Calculated properties

| formula | symmetry | functional | V/N [Å³ per atom] |
|---|---|---|---|
| Cu2CdSiSeS3 | Cm | DFT-r2SCAN | 19.9 |
| Ag2In2Te3S | C2 | r²SCAN+rVV10 | 30.8 |